Formula  Symmetry  System  Functional  Magnetic moment of Cr at the transition state [μB]
Ti2AlN  P63/mmc  Cr migration by the interstitial mechanism  optB86b-vdW on r²SCAN geometries  2.15